Computed values

Q: What does PBE give for rutile O2Ti (+0.75% isotropic strain within the (001) plane)?
A: The out-of-plane strain ε_⊥ for the (001) orientation is -0.444 %.

Q: What does optB88-vdW give for chalcopyrite CdSb2Sn?
A: The formation enthalpy is 0.0 eV atom⁻¹.

Task: estimate the MACE-MPA-0 (machine-learned potential) result for IrLi8O6 (space group P63cm, No. 185).
Answer: volume per atom 10 Å³ per atom

Q: What does LDA give for MnNiCl2I2 (space group Cm)?
A: The total magnetic moment per atom is 1.1 μB per atom.